Simulation summary

Ru(0001) (clean surface), surface Ru atom (bonded to H and 9 Ru, and to C of the adsorbate; level with the adsorbate-free surface's top heavy atom) beside intact adsorbed W(NtBu)2(NMe2)2, surface concentration Γ = 0.63 nm⁻²
functional: r2SCAN ΔSCF on r2SCAN+rVV10 geometries
remark: its lab check passed, but had no case like this; partly dissociated, with a bond stretched by over 18%; at best metastable, as a reacted form is lower
Ru 3d5/2 core-level binding energy (CLBE, Fermi-level reference, aligned to one measured peak): 279.71 eV
XPS chemical shift of Ru 3d5/2 from the substrate component: -0.29 eV
initial-state contribution to the Ru 3d5/2 core-level shift relative to the substrate peak: -0.25 eV
relaxation contribution to the Ru 3d5/2 chemical shift with respect to the substrate peak: -0.04 eV